Crystal, Case, Method, Remark, Minimum Al–O bond length [angstrom], max. Al-O bond distance [angstrom], Bond length between surface Al and adsorbate Cl [angstrom]
amorphous Al2O3 bearing 7.2 OH groups per square nanometer, "surface Al atom (bonded to 5 O, and to Cl of the adsorbate; 2.0 Å below the adsorbate-free surface's top heavy atom) beside intact adsorbed ZrCl4, coverage 0.90 per nm²", r2SCAN+rVV10, "one small patch, and a learned potential made the glass; the surface is metastable, as it has a lower form; a bond of the surface opens", 1.84, 2.09, 2.35